DFT results

With TM, we obtain for Sc5GeSeS4 (C2/m, no. 12) a calculated band gap of 0.00 eV.

Calculations on C2H6IAs (Pbca, no. 61) (on the lattice of C2H6ISb) with HSE06+D3 yield a calculated band gap of 4.01 eV.

With evGW0@PBEsol, we obtain for Pb3CdSe4 (Amm2) (at 2 GPa) a calculated band gap of 0.67 eV.

Calculations on Sr2ZrPt3Sb4 (P-4m2) with HSE12s+SOC yield a calculated band gap of 0.00 eV.

With rev-vdW-DF2, we obtain for Ge2S3H2 (R-3) (at 1.5 GPa) a calculated band gap of 1.76 eV.

With DD-RSH-CAM, we obtain for CsCl-type magnesium oxide (at 4 GPa) a calculated band gap of 6.03 eV. When MgO (Fm-3m) at ambient pressure is measured, the band gap is 7.7 eV (direct, optical).

Calculations on KGaOSe (Pmm2, no. 25) with GGA-PBEsol yield a calculated band gap of 0.00 eV.

With WC, we obtain for K2CdSiSe4 (I-42m, no. 121) a calculated band gap of 0.88 eV.